First-principles data

Compound & Space group & System & Method & Remark & Result \\
\hline
amorphous In-Zn oxide (In:Zn = 1:3) & - & O atom (bonded to 1 In and 3 Zn; 2.15 Å from the defect) at an O vacancy holding two H (charge +2; as one H on metal and a hydroxyl; the missing O was bonded to 3 In and 1 Zn; nearest metals Zn at 2.1 Å, In at 2.1 Å, In at 2.2 Å, In at 2.7 Å and Zn at 2.8 Å) & HSE06 on r²SCAN geometries & such values missed their lab check; a learned potential made the glass & ¹⁷O quadrupolar coupling constant C_Q 4.79 MHz \\
a-In-Ga-O (cation ratio In:Ga = 1:1) & - & O atom (bonded to 2 In and 1 Ga at 1.86 to 2.22 Å), defect-free, quenched sample 2 & r2SCAN & such values missed their lab check; a learned potential made the glass & ¹⁷O quadrupolar coupling constant C_Q 5.22 MHz; EFG tensor asymmetry 0.12 \\
capacitor stack at 0 V (film: wurtzite GaN (0001), both electrodes: Re (0001)) & - & 8 cation planes thick, hcp Re strained to fit the film, abrupt single-domain model, at the interface that the polarization points toward & r²SCAN+rVV10 & not checked against measurements; the film reconstructed here & interface distance d from the film's terminal cations to the electrode's first atomic layer 2.45 Å; buckling of the first electrode layer 0.07 Å; net charge of the nearer electrode half by Bader partitioning, normalised to interface area -1.16 e/nm²; mean QTAIM charge of the outermost N atoms in the film -1.56 e; z(outermost N) − z(outermost cations) in the film (z pointing outward) -0.70 Å \\
aqueous cleavage of the Si-Si bond of SiH(OH)-SiH2 in the ring SiH(OH)(SiH2)3 (a cluster model of amorphous silicon) by F⁻ & - & 3 further explicit waters, etchant at 1 mol/L, associative path & DLPNO-CCSD(T)/CBS//B3LYP-D4 plus ωB97M-V/SMD solvation & this method missed its lab check; the change with temperature is unreliable & log10 of the pseudo-first-order Eyring rate constant per bond in s⁻¹ at 80 °C and 1 mol/L etchant 5.0 \\
GeP₃ & R3̄m & r2SCAN structure & r²SCAN + SOC & - & mean Fermi velocity vF 8.53 ×10⁵ m/s \\
m-HfO₂ & - & C-for-O substitution, threefold O site, charge -2, no free-carrier scattering, averaged over directions & r²SCAN + T-matrix and Boltzmann transport & this method missed its lab check on dopants that give free carriers; the defect's scattering is probably a little low; the host's anharmonic force constants fit less well than usual & n_defect for a 10% reduction in κL at 300 K 5.9e+19 cm⁻³ \\
Ru₂Si & Pnma & 0.2 at.% excess Si & r²SCAN + dilute-defect thermodynamics & this method missed its lab check on diffusion in compounds & effective activation energy of Ru vacancy diffusion along the c axis at 300 °C (formation + migration) 2.88 eV; effective activation energy of Si vacancy diffusion along the c axis at 300 °C (formation + migration) 5.82 eV; effective activation energy of Ru interstitial diffusion along the c axis at 300 °C (formation + migration) 4.92 eV \\
InGaZnO₄ in a low-density amorphous state at 5.53 g/cm³ & - & O atom (bonded to 3 Ga; 2.87 Å from the defect) at an O vacancy (charge +2; the missing O was bonded to 1 In and 2 Ga; nearest metals In at 2.3 Å, Ga at 2.5 Å, Zn at 2.9 Å, Ga at 3.1 Å and Ga at 3.5 Å) & r2SCAN & not checked against measurements; a learned potential made the glass; without the cell's charged background, about 0.2 eV higher per unit of positive charge; with the core hole its sign may differ & initial-state ΔBE(O 1s) vs. the O mean in the defect-free film 0.92 eV; defect-induced initial-state shift in the O 1s binding energy of the same atom 0.16 eV \\
otherwise adsorbate-free Si(001)-2×1 at +1.5% in-plane strain & - & reaction BH2* → BH* + H* (decomposition of an adsorbed fragment; the group's H moves to a surface Si atom that is three or more bonds from its site, and its B atom bonds to a surface Si atom that is two bonds from its site) at the two atoms of one dimer (Si-BH2 and Si-H), 2.44 nm² cell & rev-vdW-DF2//r²SCAN+rVV10 & r2SCAN+rVV10 missed its lab check on barriers; a bare dimer is flat rather than buckled in some state; a spin crossing wasn't calculated; on this stretched face a flat dimer may be lower; other bonds change too; the surface rearranged as it relaxed & activation energy Ea 1.92 eV; activation energy for the back reaction 2.32 eV \\
Pt & Fm-3m & N trapped at a vacancy & PBEsol on rescaled r²SCAN geometries & not checked against measurements; run without spin, though r2SCAN would give the crystal moments; a site further from the vacancy may bind it more & common logarithm of the vacancy content per matrix atom that puts half of the N in N–vacancy complexes at 100 °C -2.7; common logarithm of the vacancy content per matrix atom that puts half of the N in N–vacancy complexes at 400 °C -2.0; common logarithm of the vacancy content per matrix atom that puts half of the N in N–vacancy complexes at 800 °C -1.7 \\
low-cristobalite SiO₂ (101) facet terminated by single silanols at 4.9/nm² & - & Al atom (in C4H10AlO4; bonded to O and C, and to 2 O of the surface) of the adsorbed product of the step O-AlMe(OiPr)* + O3 → O-AlMe(OCMe2-OOOH)* (earlier: AlMe2(OiPr) monomer binds at O-H and loses Me as CH4), coverage 0.61 per nm² & r²SCAN ΔSCF on r²SCAN+rVV10 geometries & its lab check passed, but had no case like this; its calibration, in a metal, may not carry over; the product may have lower forms & Al 2p3/2 XPS binding energy referred to the vacuum level of the surface before adsorption and calibrated to a single measured peak 79.55 eV \\
Pca2₁ HfO₂ with Al on 3.12% and Ta on 3.12% of the cation sites & - & stress-free, one quasi-random Hf30AlTaO64 cell, uniform polarization reversal with the polar and spacer layers swapping roles & r²SCAN+rVV10 & not checked against measurements & polarization reversal barrier 65.8 meV per formula unit; E_reversed − E_initial (dopants fixed in place) -1.9 meV per formula unit; c-axis spontaneous polarization, half the polarization change on switching 51.8 μC cm⁻² \\
pseudomorphic Ag on Pt(100) & - & - & PBEsol & the same calculation in r2SCAN+rVV10 missed its lab check on wetting & ΔE per atom for adding monolayer 1 from unstrained bulk metal (< 0 for wetting) -0.50 eV; incremental formation energy per atom of layer 2 vs. unstrained bulk metal -0.02 eV; incremental formation energy per atom of layer 3 vs. unstrained bulk metal 0.00 eV; Δγ = (EML/sub − E_sub − N E_bulk)/A -1.04 J/m2; Eb(1 ML) = (E_slab + N E_atom − EML/slab)/N 3.59 eV; energy per atom for the first ML to go subsurface, under the outermost substrate layer 0.63 eV \\
Al(N(CH3)2)2(dmap) adsorbed on Al/Ni-terminated NiAl(110) & - & dmap: 1-dimethylamino-2-propoxide & r²SCAN+rVV10//rev-vdW-DF2 & the same calculation in rev-vdW-DF2 missed its lab check on binding energies & free energy of adsorption with harmonic vibrational contributions at 200 °C and 10 Pa -0.96 eV; free energy of adsorption with harmonic vibrational contributions at 300 °C and 10 Pa -0.62 eV; free energy of adsorption with harmonic vibrational contributions at 400 °C and 10 Pa -0.27 eV \\
(110) ZnF₂ surface & - & top Zn atom (originally bonded to 5 F) carrying 2 Br (the surface has 2 F fewer), 1.65 nm² cell & r²SCAN+rVV10 & - & Bader charge of the Zn atom 1.38 e; overall QTAIM (Bader) charge of the ligands -0.99 e; outward displacement of the Zn atom 0.11 Å; shortest zinc–surface bond length 1.99 Å; Nb(Zn–surface), remaining 4 \\
polar o-ZrO₂ with 6.25% of the cations replaced by Te & - & stress-free, one quasi-random Zr30Te2O64 cell, uniform polarization reversal with oxygen crossing the cation planes, through Pbcm & r2SCAN & not checked against measurements & polarization reversal barrier 155.1 meV per formula unit; E_reversed − E_initial (dopants fixed in place) 0.1 meV per formula unit; c-axis spontaneous polarization, half the polarization change on switching 70.9 μC cm⁻² \\
wurtzite BeO & - & S-for-O substitution & G0W0 from r²SCAN + r²SCAN relaxation energies & the host's gap may be too narrow; the carriers probably lie mostly on the host's atoms; not converged with the cell's size; not checked against measurements & (1+/0) CTL above the VBM 2.19 eV \\
bare TiN(100) following chlorine adsorption, 16.8 × 10¹⁴ cm⁻² Cl added & - & 0.71 nm² cell & rev-vdW-DF2//r²SCAN+rVV10 & a rebuilt layer, which a real surface needn't reach; the slab may be too thin & work function 6.27 eV; change in work function from the unmodified surface 3.08 eV \\
aqueous acidic Si–N hydrolysis in a silicon nitride cluster model (ring Si(OH)₂NH(SiH₂NH), site Si(OH)₂-NH, acid H₃O⁺) & - & 3 further explicit waters, etchant at 1 mol/L, associative path & r²SCAN-D4/SMD//B3LYP-D4 & this method missed its lab check; in ωB97M-V/SMD it lies below a neighboring minimum, so is no barrier from that side & Gibbs free energy of TS2 (Si–N bond cleavage with H transfer) relative to the separated reactants at 25 °C -35.9 kJ mol⁻¹ \\
trigonal Te & - & B in an interstitial position & HSE06 & an unsure finite-size correction; a lower state may be missing; spin-orbit coupling matters here, and is left out; a charge may not be stable; this method missed its lab check & (1+/0) CTL above the VBM 0.27 eV; (1+/0) CTL below the CBM 0.45 eV; (0/1−) CTL above the VBM 0.42 eV; (0/1−) CTL below the CBM 0.31 eV \\
N on O's site in amorphous In-Ga-Zn oxide (In:Ga:Zn = 4:2:3) & - & at an O site originally bonded to Zn at 1.94 Å, In at 2.12 Å, In at 2.24 Å, In at 2.28 Å, Fermi level at the conduction band minimum, against ½N2 and ½O2 & r2SCAN & a learned potential made the glass; not checked against measurements, and a related check on crystals missed; one site in one model & energy required to form the defect in charge state +1 5.42 eV; energy required to form the defect in charge state -1 4.14 eV \\
gaseous InMe3(CO) & - & name: carbonyltrimethylindium & ωB97X-D3(BJ) & - & shortest In–C bond length (central atom to ligand) 2.158 Å; longest center-to-ligand In–C distance 2.766 Å; C-In-C bond angle (min.) 92 °; ∠(C–In–C)_max 120 ° \\
NH₂- and NH-covered beta-phase Si₃N₄(0001) (6.0 and 6.0 per nm², respectively) & - & Mo atom (in Cl3H3MoN2; bonded to N and 3 Cl, and to N of the surface) of the adsorbed product of the step N-MoCl4* + N2H4 → N-MoCl3(NHNH2)* + HCl (earlier: MoCl5 binds at N-H and loses Cl as HCl), coverage 0.67 per nm² & r²SCAN on r²SCAN+rVV10 geometries & the product may have lower forms & ground-state partial charge on Mo from Bader analysis 2.07 e; Bader charge on core-ionised Mo, counting the hole's positive charge 1.77 e; Mo local magnetic moment (spin part, ground state) 0.91 μ_B; spin moment on the molybdenum atom in the core-hole final state 0.86 μ_B; increase in the adsorbate's Bader electron population with the core hole (an overestimate of the charge transfer) 0.53 \\
amorphous TiO₂ surface with an OH density of 4.1 nm⁻² & - & tricarbonyl(trimethylenemethane)ruthenium adsorbed on a full inhibitor layer of pyridine (bound by pyridine + H* → C5H6N*; 1.4 per nm²), 1.46 nm² cell & HSE06-D3(BJ)//r²SCAN+rVV10 & not checked against measurements; one patch of a glass that a learned potential made; the reference layer relaxed to a lower form & molecular ΔE_ads (negative for binding) -0.84 eV \\
the reactant complex of the gas-phase protolysis Rh(acac)(cod) + HI → Rh(cod)I + Hacac & - & singlet; Hacac: acetylacetone (enol), acac: acetylacetonate, cod: 1,5-cyclooctadiene & r²SCAN-D4//ωB97X-D3(BJ) & not checked against measurements & enthalpy relative to the separated reactants at 298 K -54.9 kJ mol⁻¹ \\
free-standing (110) film of 10 cation layers cut from zinc blende (F-43m) AlN & - & indexed on a 4.4 × 4.4 × 4.4 Å cell, bare & r²SCAN on r²SCAN+rVV10 geometries & not checked against measurements & surface energy per unit area (mean of both faces) 2.55 J/m2; formation energy E_f with respect to bulk wurtzite (P63mc) 476.1 meV per cation; energy of the crystal that it was cut from relative to the bulk wurtzite (P63mc) phase 48.1 meV per cation; absolute difference in E_vac between the top and bottom surfaces 0.00 eV \\
MnP-type RhSi(011) slab with one Mo-for-Si substitution 1.4 Å from its Si-terminated surface & - & axes b < a < c & BEEF-vdW on rescaled rev-vdW-DF2 geometries & the same calculation in rev-vdW-DF2 missed its lab check on pure metals; a whole plane shifted sideways, so it may depend on the slab's size; reference state: a whole plane shifted sideways, so it may depend on the slab's size & E_segr from a like site at 4.2 Å depth to this site (negative if exothermic) -0.23 eV \\
Si-rich a-SiN:H with 13 at.% H (Si₅₂N₅₆H₁₆ model) & - & reaction Si-N + HF → Si-F + H-N of one molecule with one Si-N bond, at one 1.71 Å bond picked as typical, with the attacked Si bonded to 1 H and 3 N, and the leaving N to 3 Si at angles of 115° and 118° to the bond, before the molecule comes & r²SCAN+rVV10 & the glass is a bond-switching model & attacked-Si Bader charge 3.00 e; net atomic charge of the leaving N from Bader analysis -2.34 e \\
t-ZrO₂:Sr (P42/nmc) with 6.25% Sr on the cation sublattice and 3.12% charge-compensating V_O on the O sublattice & - & clamped to the polar phase's (111) plane at 0% biaxial strain, in its own lowest orientation, one quasi-random Zr30Sr2O62 cell & r²SCAN+rVV10 & this method missed its lab check & orientationally averaged static dielectric constant, clamped cell 40.4; out-of-plane static dielectric constant (constant strain, fourfold axis ~55° from the surface normal) 35.3; minimum principal value of the static relative permittivity tensor at fixed strain 23.6; intermediate principal component of the static permittivity tensor (clamped) 45.8; maximum principal value of the clamped static dielectric tensor (constant strain) 51.7 \\
H-terminated Si(001)-(2×1) except at the reaction site & - & reaction SiH2Cl2(g) → SiH2Cl* + Cl* (dissociative adsorption; SiH2Cl goes to the C atom and Cl to the Si atom) at the two atoms of one dimer (bare Si and bare C), 2.36 nm² cell & r²SCAN+rVV10 & - & Si-C bond length of the newly formed bond in the product 1.89 Å; Cl-Si bond length of the newly formed bond in the product 2.08 Å \\
surface reaction CCHCHCHC_ads → CCHCHCC_ads + H_ads on Al₃Sc(111), Al/Sc termination & - & - & harmonic transition-state theory on r²SCAN+rVV10//rev-vdW-DF2 & the same calculation in rev-vdW-DF2 missed its lab check on barriers; a much lower path may exist & log10 of the forward rate constant in s⁻¹ at 200 °C 1.8; log10 of the forward rate constant in s⁻¹ at 300 °C 3.8; log10 of the forward rate constant in s⁻¹ at 400 °C 5.2; log10(k_rev/s⁻¹) at 300 °C, per site at unit coverages 5.3 \\
Zn2SnO4 & P4122 & interstitial Al & HSE06 & the guest may have taken a host atom's site; this charge state isn't settled & nearest-neighbor Al-O distance (charge state +3) 1.89 Å \\